| compound | theory | remark | specific resistance [fΩ m²] | electron reflection coefficient R (mean) [%] | Landauer conductance divided by cross-sectional area [×10¹⁵ S/m²] |
|---|---|---|---|---|---|
| intrinsic stacking fault on (1 1 1) with displacement vector 1/6[1 1 -2] in fcc Ir | r2SCAN + Landauer transport | this method missed its lab check | 0.134 | 20.3 | 1.510 |